DFT results

crystal & symmetry & system & method & remark & result \\
\hline
TaTiAlO6 & No. 102 & neutral Ta-on-Al antisite, supercell of 36 atoms & DFT-LDA & doubtful: the moment doesn't fit the electron count, so bands are partly filled on this k-mesh & M_tot per cell 1.836 Bohr magnetons; largest atomic spin magnetic moment 0.451 Bohr magnetons \\
Ni4Ir3 & No. 139 & neutral Ni-on-Ir antisite (next to 4 Ir and 8 Ni), supercell of 35 atoms & r²SCAN & doubtful & M_tot per cell 18.66 Bohr magnetons \\
K3TeH & No. 221 & Te-site Bi, 1 out of 8 & DFT-LDA & - & M_tot per cell 0.995 Bohr magnetons \\
FeMgRb2H6 & No. 164 & neutral H vacancy defect, supercell of 60 atoms & r²SCAN & - & M_tot per cell 1 Bohr magnetons; largest atomic spin magnetic moment 1.169 Bohr magnetons \\